First-principles data

rhombohedral ordered In0.5Ga0.25Al0.25N (R3m) was studied in r²SCAN, where its computed band gap Eg equals 0.68 eV.
cubic P2O3 (Fd-3m) was studied in r²SCAN+rVV10, where its computed band gap Eg equals 4.53 eV.